DFT results

| compound | space group | case | theory | remark | ¹⁷⁷Hf principal hyperfine coupling constant (smallest in magnitude) [MHz] | intermediate-magnitude principal value of the ¹⁷⁷Hf hyperfine tensor [MHz] | largest-magnitude principal value of the ¹⁷⁷Hf hyperfine tensor [MHz] |
|---|---|---|---|---|---|---|---|
| monoclinic HfO₂ | P2₁/c, no. 14 | W substitutional on Hf adjacent to a vacancy on the O sublattice (WHf–VO), charge +2, spin 1, on the O site with 3 Hf at a mean 2.08 Å, about C1 symmetry, nucleus: Hf with 7 O at 2.04 to 2.23 Å, 3.37 Å from the atom with the most spin | HSE06 | hardly checked against measurements for such a metal; the isotropic part lacks core polarization | 12.7 | 13.2 | 14.3 |